First-principles data

| Formula | Symmetry | System | Method | ΔE (PBEsol) with respect to the trial's reported lower-lying structure [meV/atom] |
|---|---|---|---|---|
| SiO2 | R-3c | compare: structure | PBEsol against the same structure relaxed again | 39 |